Simulation summary

a single Au adatom on Si(100)-(2×1), with one Cl on each dimer atom / r2SCAN+rVV10 (remark: it lies within the top layers, so is no ordinary adatom) / nearest-neighbour distance to Si at the preferred adsorption site: 2.65 angstrom / perpendicular height over the clean surface's highest atom, in the most favorable site: -2.25 angstrom / Bader charge at the lowest-energy site: -0.37 e / abs(m_s) of the adatom from Hirshfeld partitioning, lowest-energy adsorption site: 0.25 μ_B